DFT results

[PBEsol] cubic tantalum(IV) carbide, +2.25% shear strain between [001] and [110]: dimensionless electron–phonon coupling λel-ph = 0.767, 300 K electron mean free path = 4.719 nm; vs observed: unstrained TaC (Fm-3m): electron–phonon coupling constant = 0.62
[PBEsol] C54 TiSi2 (space group Fddd), -1% biaxial strain in the (010) plane: dimensionless electron–phonon coupling λel-ph = 0.260, 300 K electron mean free path = 13.22 nm